| Crystal | Symmetry | System | Functional | Remark | Net spin moment of the cell [μB] | Largest spin moment on one atom [μB] |
|---|---|---|---|---|---|---|
| lithium peroxide | C2/m, #12 | magnesium-for-lithium substitution, with 6.25% magnesium | mTASK | - | 1 | 0.477 |
| Cs1 H1 Na1 P1 | P3m1, #156 | germanium-for-phosphorus substitution, with 25% germanium | AM05 | - | 1 | 0.573 |
| Be2Zn2STe3 | P-4m2 | In substituting for Be, 1 in 8 | BEEF-vdW | doubtful | 0.104 | 0.027 |
| Fe1 Ru1 Sn1 Zr1 | F-43m, #216 | neutral tin vacancy, 32-atom simulation cell | DFT (r2SCAN) | doubtful: the moment doesn't fit the electron count, so bands are partly filled on this k-mesh | 16.48 | 2.501 |